Simulation summary

In3B3PSb5 (#25)
functional: PET-MAD-S 1.6 (machine-learned potential)
remark: without LO-TO splitting
ω_max(Γ): 732 cm⁻¹

CuSnBi (R-3m), at 3 GPa
functional: r2SCAN+SOC
calculated band gap: 0.00 eV

C4H12Si (#62), under 2 GPa pressure
functional: LDA
effective mass of electrons: 0.59 mₑ

ScLi4Sn (#216)
functional: SevenNet-0 (machine-learned potential)
K_0: 41 GPa

MgAu2SnSe4 (#82)
functional: HSE06
calculated band gap: 0.34 eV

Mg2Ge3ZnS6 (#10)
functional: r2SCAN
shortest S–neighbor distance in the first coordination shell: 2.610 angstrom
first-shell S bond distance (max.): 2.663 angstrom

CsSnI2Br perovskite (#123)
functional: optB86b-vdW
harmonic mean of the directional hole effective masses: 0.045 mₑ

Cr4Co2CAs (#164), lattice fixed to that of Cr4Zn2CAs
functional: LDA
total magnetic moment per atom: 0.00 μB per atom

CoInSn (#99), under 4 GPa pressure
functional: r2SCAN
total magnetic moment per atom: 0.27 μB per atom

AgF, sheet
functional: AM05
vacuum work function: 6.06 eV

Bi7SbTe12 (#6)
functional: PET-OMAD-S+D3(BJ) (machine-learned potential)
K_0: 43 GPa

Pb3ZnSSe3 (Amm2), at 0.5 GPa
functional: M11
calculated smallest direct gap: 5.225 eV

MgMnRh2 (#166)
functional: PBEsol
cell length a: 4.271 angstrom
unit cell dimension c: 10.46 angstrom
mass density: 8.599 g cm⁻³
⟨d_NN⟩: 2.606 angstrom

ordered SbGaS0.5Se2.5 (#8)
functional: LDA
calculated band gap: 0.19 eV

ZrCo2 (#227)
functional: r2SCAN
remark: doubtful: the cells may be in different spin or electronic states, so their differences needn't come from the stated change; without LO-TO splitting
ω_max(Γ): 305 cm⁻¹

ordered Ge0.5Si0.5O2 (#20), (010) plane strained biaxially by +1%
functional: PBEsol
cell length a: 7.146 angstrom
b: 7.062 angstrom
unit cell dimension c: 7.084 angstrom
mass density: 3.060 g cm⁻³
⟨d_NN⟩: 1.649 angstrom
shortest O–neighbor distance in the first coordination shell: 1.630 angstrom

MnCu2 (#62), lattice fixed to that of MnPt2
functional: r2SCAN
total magnetic moment per atom: 0.00 μB per atom

SrReTeO6 (#149)
functional: r2SCAN
remark: without LO-TO splitting
ω_max(Γ): 708 cm⁻¹

MnAg2 (#12)
functional: AM05
calculated band gap: 0.00 eV

Mn3AlB4 (#47), (001) plane strained biaxially by +2%
functional: r2SCAN+rVV10
remark: doubtful
volume per atom: 9.1 Å^3/atom

Ge8H19AlCl2N2 (#4)
functional: DD-RSH-CAM+SOC
calculated smallest direct gap: 5.770 eV

Ba3CdO4 (#38)
functional: Hartree-Fock
photon energy at which the absorption coefficient reaches 10 μm⁻¹: 9.881 eV
reflectance at 589 nm: 5.836 %
refractive index at a wavelength of 589 nm: 1.637
589 nm extinction coefficient: 0.000
refractive index at a wavelength of 193 nm: 1.723
193 nm extinction coefficient: 0.000

In2Al4N3P3 (Cm)
functional: optPBE-vdW
remark: doubtful
density of states within about 0.4 eV of the Fermi energy: 0.037 states/eV per atom

Nb4Co3PtSi8 (#121)
functional: PET-OMat-S (machine-learned potential)
volume per atom: 14.3 Å^3/atom